A nearest-neighbor Ge_Si–Te_Si pair in Si (charge +2, atom: Si with 3 Si at 2.34 to 2.35 Å and 1 Te at 2.62 Å, 2.6 Å from the defect) was studied in r2SCAN ΔSCF (remark: such values missed their lab check; one k-point can split like atoms by about 0.3 eV; the frozen core may make Si's shifts 10 to 20% too large), where its core-level Si 2p binding-energy shift (relative to the perfect crystal) equals 1.26 eV, its initial-state part of the Si 2p shift (relative to the perfect crystal) equals 1.31 eV and its final-state (screening) part of the Si 2p shift (relative to the perfect crystal) equals -0.05 eV.
Within rev-vdW-DF2, hydrogen adatom layer on the silicon-terminated NiSi2(111) surface (1.15 nm² cell) (remark: the surface itself rearranges) is found to have a work function (15.6 per nm²) of 4.55 eV, a mean Bader charge per adsorbate (15.6 per nm²) of -0.52 e, a work function (18.2 per nm²) of 4.52 eV, a mean Bader charge per adsorbate (18.2 per nm²) of -0.52 e, a work function (23.4 per nm²) of 4.57 eV and a mean Bader charge per adsorbate (23.4 per nm²) of -0.54 e.
A C atom (bonded to 3 H and Al) of intact adsorbed AlMe3 on NiSi(010) (clean surface, Pnma indexing, b = shortest axis) (coverage 0.89 per nm²) was studied in r2SCAN ΔSCF on r2SCAN+rVV10 geometries (remark: not checked against measurements; the thin slab distorts; the surface is metastable, as it has a lower form; at best metastable, as a reacted form is lower), where its core-level C 1s binding-energy shift (relative to C bonded to 3 H and Al in gaseous AlMe3, after adding the adsorbate-free surface's work function) equals -1.35 eV, its initial-state part of the C 1s shift (relative to C bonded to 3 H and Al in gaseous AlMe3, after adding the adsorbate-free surface's work function) equals 0.50 eV and its final-state (screening) part of the C 1s shift (relative to C bonded to 3 H and Al in gaseous AlMe3, after adding the adsorbate-free surface's work function) equals -1.85 eV.
Tungsten diffusion via vacancies in cubic TaC (Fm-3m) (on Ta's site, paired with a vacancy of Ta) was studied in optB86b-vdW on r2SCAN geometries (remark: the same calculation in r2SCAN missed its lab check), where its activation energy of diffusion at a fixed vacancy concentration equals 4.99 eV.
Within r2SCAN+rVV10 on rescaled r2SCAN geometries, oxygen trapped by the titanium vacancy in cubic TiN (Fm-3m) (O next to 3 Ti and 4 N, including the vacancy's formation, O taken from H2O with release of H2, removed Ti referred to the pure element) (remark: not checked against measurements) is found to have a solution energy (without zero-point energy) of 6.82 eV and a solution energy (with zero-point energy from r2SCAN) of 6.63 eV.
An O atom (bonded to 1 In and 2 Ga; to 1 In, 2 Ga and 1 Zn without the defect; 3.49 Å from the defect) at an O vacancy (charge +2; the missing O was bonded to 1 Ga and 3 Zn; nearest metals Ga at 2.1 Å, Zn at 2.4 Å, Zn at 2.4 Å, Zn at 2.6 Å and Zn at 2.9 Å) in amorphous In-Ga-Zn oxide (In:Ga:Zn = 1:3:6) was studied in HSE06 on r2SCAN geometries (remark: such values missed their lab check; a learned potential made the glass; includes a lasting rearrangement of the glass), where its quadrupole coupling C_Q of ¹⁷O equals 5.37 MHz.
Within HSE06 ΔSCF, a Ga atom (bonded to 4 N at 1.89 to 2.33 Å and 1 H at 1.94 Å; bonded to the added H; 1.7 Å into the Al0.25Ga0.75N from the interface at the N face (000-1) of GaN) at interstitial H (charge +1; 0.2 Å into the GaN from the interface at the N face (000-1) of GaN) in a stack of Al0.25Ga0.75N/GaN(0001) with the Al0.25Ga0.75N coherently strained to the substrate (remark: atoms' shifts narrowly missed their lab check; one small model of the interface; the alloy is an ordered stand-in; includes this model's interface dipole) is found to have a core-level Ga 2p binding-energy shift (relative to the mean line inside the GaN without the defect) of 1.18 eV.
The point defect Re_Si in quartz (SiO2) (P3221) (net spin 1 μB at charge +2 and 2 μB at charge +1) was studied in HSE06 (remark: from an extrapolated curve; such barriers missed their lab check, and real ones can be far lower), where its classical capture barrier from the configuration-coordinate curves (hole capture at charge +1) equals 0.02 eV.
gaseous RhCl2Br (name: bromodichlororhodium) was studied in ωB97M-V//ωB97X-D3(BJ) (remark: a ground state's spin is unsure), where its Rh 4d share of the orbital emptied by vertical ionization equals 45 %, its Br 4p share of the orbital emptied by vertical ionization equals 40 %, its Cl 3p share of the orbital emptied by vertical ionization equals 15 % and its root-mean-square radius of the orbital emptied by vertical ionization equals 1.8 Å.
Within r2SCAN, the point defect S_O in monoclinic InGaZnO4 (P2/m) (with its cations ordered, on the O site with 2 Ga + 2 Zn neighbours at a mean 2.03 Å, net spin 0 μB at charge +2 and 1 μB at charge +1, in a metastable form at charge +2) (remark: one charge is never the lowest (negative U); one charge would lose its carrier to a band; this method missed its lab check) is found to have a transition level above valence band (+2/+1) of -0.28 eV and a transition level below conduction band (+2/+1) of 2.07 eV.
Within r2SCAN, VN (P-6m2) is found to have a lattice constant a of 2.731 Å and a lattice constant c of 2.638 Å.
A nearest-neighbor Al_Ga–N_i pair in GaN (charge -1, C1 symmetry, atom: the defect's N, with 1 N, 2 Ga and 1 Al as neighbours) was studied in r2SCAN, where its single-atom (Einstein) wavenumber (stiffest axis, with all other atoms held) equals 938 cm-1, its single-atom (Einstein) wavenumber (middle axis, with all other atoms held) equals 629 cm-1 and its single-atom (Einstein) wavenumber (softest axis, with all other atoms held) equals 403 cm-1.